DFT results

1. CuAu-ordered Ga₂SbAs (P-4m2, tetragonal): r2SCAN+D3(BJ) (remark: doubtful: it includes the strain energy of another functional's geometry) energy of mixing from GaSb and GaAs in the F-43m structure 34.22 meV/atom